{"formula": "elementary step SiH₃CH₃* → SiH₂CH₃* + H* on the Si termination of tetragonal MoSi₂(112) at 8.1 nm⁻² Cl precoverage", "case": "A = 1.24 nm²", "xc": "rev-vdW-DF2", "remark": "this method missed its lab check on clean surfaces' barriers; the layer has a lower arrangement that the search missed; the surface itself rearranges; the layer rearranges into a higher form than its reference, and a lower one may exist; may include a further rebuilding of the surface", "saddle-point energy with respect to the gaseous reactant [eV]": 1.35}
{"formula": "the reaction HCOOH* → HCOO* + H* on Ru(0001) precovered with 4.9 C2H5 per nm²", "case": "1.02 nm² cell", "xc": "r2SCAN+rVV10//rev-vdW-DF2", "remark": "the same calculation in rev-vdW-DF2 missed its lab check on clean surfaces' barriers; the layer has a lower arrangement that the search missed; the search may have missed a lower arrangement of the layer; any barrier to entering the layer is left out", "saddle-point energy with respect to the gaseous reactant [eV]": -0.63}
{"formula": "Rh(hfac)(CO)₂(ads) → Rh(hfac)(CO)(ads) + CO(ads) on Rh(211) bearing 5.6 O atoms per square nanometre", "case": "1.78 nm² cell, hfac: hexafluoroacetylacetonate", "xc": "RPBE//rev-vdW-DF2", "saddle-point energy with respect to the gaseous reactant [eV]": 0.47}
{"formula": "surface reaction Al(CH₃)₂Cl* → Al(CH₃)₂* + Cl* on Al₃Sc (111), Al/Sc-terminated, carrying 3.0 Cp per nm² beforehand", "case": "A = 2.03 nm²", "xc": "optB88-vdW//rev-vdW-DF2", "remark": "the same calculation in rev-vdW-DF2 missed its lab check on clean surfaces' barriers; the saddle has no imaginary mode on a rigid slab; the surface itself rearranges; may include a further rebuilding of the surface", "saddle-point energy with respect to the gaseous reactant [eV]": -0.70}
{"formula": "the reaction IrCl3* → IrCl2* + Cl* on Si-terminated IrSi(011) (axes b < a < c) precovered with 3.8 N(CH3)2 per nm²", "case": "1.57 nm² cell", "xc": "r2SCAN+rVV10//rev-vdW-DF2", "remark": "the same calculation in rev-vdW-DF2 missed its lab check on clean surfaces' barriers; the saddle has no imaginary mode on a rigid slab; the layer rearranges into a higher form than its reference, and a lower one may exist; an earlier saddle may be higher", "saddle-point energy with respect to the gaseous reactant [eV]": -4.39}
{"formula": "reaction Ni(CH2CHCH2)(Cp)* → Ni(Cp)* + CH2CHCH2* on Ni/Si-terminated NiSi(111) precovered with 2.6 N(CH3)2 per nm²", "case": "A = 1.16 nm²", "xc": "rev-vdW-DF2", "remark": "this method missed its lab check on clean surfaces' barriers; the barrier may be too high, as the path starts above the reactants' lowest state; the layer rearranges into a higher form than its reference, and a lower one may exist; any barrier to entering the layer is left out", "saddle-point energy with respect to the gaseous reactant [eV]": -0.31}
{"formula": "elementary step AlH(CH₃)₂* ⟶ AlH(CH₃)* + CH₃* on Al₃Ti(110) (Al termination) precovered with 3.6 N(CH₃)₂/nm²", "case": "A = 1.4 nm²", "xc": "rev-vdW-DF2", "remark": "this method missed its lab check on clean surfaces' barriers; the saddle has no imaginary mode on a rigid slab; the layer rearranges into a higher form than its reference, and a lower one may exist; any barrier to entering the layer is left out", "saddle-point energy with respect to the gaseous reactant [eV]": -1.09}
{"formula": "loss of one Cl from adsorbed SiCl₃OC(CH₃)(CHC(CH₃)(O)) to adsorbed SiCl₂OC(CH₃)(CHC(CH₃)(O)) plus adsorbed Cl on Sc/Si-terminated ScSi(010) in the c < a < b setting", "xc": "RPBE//rev-vdW-DF2", "remark": "it probably has a faster way to split", "saddle-point energy with respect to the gaseous reactant [eV]": -1.43}